First-principles data

Q: What does revPBE0 give for Mg2Mn2S3Se (C2/m, #12)?
A: The net spin moment is 0.00 μB/atom.

Q: What does mBEEF give for Mn2CoPt2Ni3 (Amm2, #38) (remark: doubtful: it includes the strain energy of another functional's geometry)?
A: The formation enthalpy is -0.34 eV per atom.

Q: What does r²SCAN give for Sr3BiO6 (R-3) (-0.5% uniaxial strain along [0001])?
A: The cell length a is 6.228 Å, the length of lattice vector c is 14.73 Å, the density ρ is 5.718 g cm⁻³, the mean nearest-neighbour (NN) spacing is 2.214 Å, the minimum first-shell coordination distance d_min of Bi is 2.101 Å and the maximum distance from Bi to its first-shell neighbors is 2.101 Å.

Q: What does PBEsol give for YLuSb (P4/nmm) (on the lattice of YScSb)?
A: The N(E) within ~0.2 eV of EF is 0.695 states/eV per atom, the G_VRH is 46.31 GPa, the isotropic Young's modulus in the Voigt–Reuss–Hill (VRH) scheme is 118.5 GPa, the C11 is 130.5 GPa, the C12 is 74.22 GPa and the C13 is 51.57 GPa.